r2SCAN + SOC predicts that monoclinic Sc₂GeO₅ (C2/c, #15) has a spin-orbit-induced spin splitting in the valence band of 0.00 meV, a valence-band spin-splitting strength α_v of 0.00 eV Å, a magnitude of the conduction-band spin splitting of 0.00 meV and a spin-splitting parameter α of the conduction band of 0.00 eV Å.